compound; method; remark; result
Pd(111) deposited on Ni2Si(210) (Co2Si type); r²SCAN+rVV10; this method failed its lab check; "work of separation (WoS) 3.97 J/m²; W_adh (upper limit 2 × metal surface energy) 3.78 J/m²; contact angle θ 0 degrees"
Cr(110) [Im-3m]/Fe(110) [Im-3m]; r²SCAN+rVV10; -; "work of interfacial separation 5.65 J/m²; shortest nearest-neighbour distance across the interface 2.52 angstrom; contact potential difference 0.01 eV"
F-43m CdS(110) on I-43m Li3NbO4(110); r²SCAN+rVV10; -; "work of interfacial separation 0.54 J/m²; shortest nearest-neighbour distance across the interface 2.23 angstrom; interfacial dipole 0.84 eV"
Sr3V2O8(0001) [R-3m]/RuAl2(001) [Fddd]; r²SCAN+rVV10; -; "work of interfacial separation 0.70 J/m²; shortest nearest-neighbour distance across the interface 1.89 angstrom; interfacial dipole -3.69 eV"
R-3m Bi4Se3(0001) on P63/m Sr3GaN3(0001); r²SCAN+rVV10; this method failed a lab check: work of separation; work of interfacial separation 0.61 J/m²
NaBr(110) [Fm-3m]/GdAlO3(100) [Pnma]; r²SCAN+rVV10; -; "work of interfacial separation 0.64 J/m²; shortest nearest-neighbour distance across the interface 2.36 angstrom; interfacial dipole -0.13 eV"
ZrSi2(001) [Cmcm]/ZrS2(0001) [P-3m1]; r²SCAN+rVV10; this method failed a lab check: work of separation; work of interfacial separation 0.68 J/m²
TaS2(0001) [P63/mmc]/Bi2Te3(0001) [R-3m]; r²SCAN+rVV10; this method failed a lab check: work of separation; work of interfacial separation 0.29 J/m²